DFT results

* HfVF6 (space group Fm-3m): PBEsol+U maximum local spin moment 2.413 μB
* V2CdBr6 (space group C2/m), sheet, 2 layers: r2SCAN+D3(BJ) (remark: not the ground state) maximum local spin moment 2.709 μB
* Ca5MnP4 (space group Cm), (010) surface, 4.0 Å film: r2SCAN+rVV10 (remark: not the ground state) maximum local spin moment 4.144 μB
* Li2FeSiO4 (space group Pmn21, orthorhombic): DFT (r2SCAN) maximum local spin moment 3.402 μB
* ordered Ba0.75Ca0.25, (110)-oriented slab, ≈14 Å thick, Ba → Eu substitution at the outermost Ba sites: hybrid DFT (HSE06) maximum local spin moment 7.272 μB
* CsCeS2 (space group R-3m, rhombohedral): vdW-DF-cx+SOC maximum local spin moment 0.870 μB, maximum absolute local orbital moment 0.770 μB
* double perovskite Sr2InReO6, (010) surface plane, d_slab = 11.5 Å: hybrid DFT (HSE06) maximum local spin moment 1.080 μB
* YGaSe2 (space group R-3m, rhombohedral), neutral Se antisite on the Ga site, supercell of 28 atoms: DFT (r2SCAN) (remark: doubtful) maximum local spin moment 1.244 μB
* CaMn2As2 (space group P-3m1, trigonal): AM05 maximum local spin moment 3.736 μB
* FeCo4Ni (space group P3m1, trigonal), (11-20) surface plane, d_slab = 6.1 Å: hybrid DFT (HSE06) (remark: doubtful: the run may have ended in a false, metastable or unconverged electronic or spin state) maximum local spin moment 3.325 μB
* Sr3Co2O4Cl2 (space group I4/mmm, tetragonal), (101) surface plane, d_slab = 11.4 Å: hybrid DFT (HSE06) (remark: doubtful: the run may have ended in a false, metastable or unconverged electronic or spin state) maximum local spin moment 2.583 μB
* Mn2GeO4, (010)-oriented slab, ≈14 Å thick, Mn → Mg substitution at the outermost Mn sites: hybrid DFT (HSE06) maximum local spin moment 4.344 μB